N_O defect in amorphous InGaZnO₄, at an O site originally bonded to Ga at 1.88 Å, Ga at 1.96 Å, Zn at 2.08 Å, In at 2.28 Å | HISS (remark: a learned potential made the glass; not checked against measurements, and a related check on crystals missed; one site in one model) | trap depth E_c − E_t (+/-): 1.11 eV | trap level E_t − E_v (+/-): 2.45 eV